B on Ti's site in amorphous Ti35Al15N50, mean over sites | r2SCAN (remark: not checked against measurements; a learned potential made the glass; some hops don't start from their lowest state; only 2 sites gave a value; sites were chosen for an easy hop of the host's atom) | barrier to jump into a neighbouring Ti vacancy 0.84 eV